At the r²SCAN+rVV10 level, CoAc4Br5 (space group Immm, no. 71) shows an average Bader volume of Co of 31.7 Å3, an average Bader volume of Ac of 29.7 Å3 and an average Bader volume of Br of 38.3 Å3. According to r2SCAN, Pt4Rh3 (space group Immm, no. 71) has a bulk modulus B of 234 GPa. According to r2SCAN, Sc4CuC2Sb (space group P-6m2) has a minimum scandium–carbon bond distance d_min of 2.27 angstrom, a minimum scandium–copper bond distance d_min of 2.79 angstrom and a minimum scandium–antimony bond distance d_min of 3.11 angstrom. At the r2SCAN level, SrCa2Cu2Ge2 (space group R-3m) (remark: metallic, and in good metals electrons carry most of the heat) shows a Pugh's ratio B/G of 1.42, a longitudinal wave velocity of 4.20 km/s, a transverse sound velocity of 2.53 km/s, an average elastic wave velocity vm of 2.80 km/s, a Debye temperature (ΘD) of 291 K and a minimum phonon thermal conductivity of 0.63 W/mK. At the r2SCAN level, NbCuO3 (space group Pnma, no. 62) shows a Cu 3d PDOS per atom integrated over occupied states of 9.7, a barycentre of the filled part of the Cu 3d band referenced to the valence band edge Ev of -0.91 eV, a Nb 4d PDOS per atom integrated over occupied states of 2.6, a barycentre of the filled part of the Nb 4d band referenced to the valence band edge Ev of -5.68 eV, an O 2p PDOS per atom integrated over occupied states of 4.9 and a barycentre of the filled part of the O 2p band referenced to the valence band edge Ev of -4.87 eV. At the r2SCAN level, Sn3MgSr (space group I-4m2, no. 119) shows a 400–700 nm absorption cross section per volume of a sphere in water in the small-particle limit of 8.9 μm²/μm³ and a 700–1350 nm absorption cross section per volume of a sphere in water in the small-particle limit of 4.1 μm²/μm³. At the HSE06 level, LiRb2SbS4 (space group Fddd, no. 70) shows a calculated direct gap Eg^dir of 3.16 eV, a calculated band gap in the presence of spin-orbit coupling of 3.07 eV and a calculated spin-orbit-corrected direct band-gap energy of 3.16 eV. At the r2SCAN level, Zn5AuCu (space group Imma, no. 74) shows a mean atomic volume of 14.9 Å³ per atom.